Calculated properties

1. Cd4SSe2Te (P-4m2): MACE-MPA-0+D3(BJ) (machine-learned potential) volume 29.4 Å³/atom
2. PbRh2S6 (P-31m): PBEsol+DMFT largest paramagnetic-state d-shell local moment at long times 0.181 μ_B, maximum short-time (τ = 0) d-shell moment 1.234 μ_B, mass enhancement m*/m 1.148
3. C9H7N5 (P-1), at 4.5 GPa: LDA (remark: doubtful) directionally averaged hole effective mass (harmonic mean) 2.228 m0
4. CoPtPd2Si5 (P3m1): HSEsol+SOC calculated band-gap energy 0.00 eV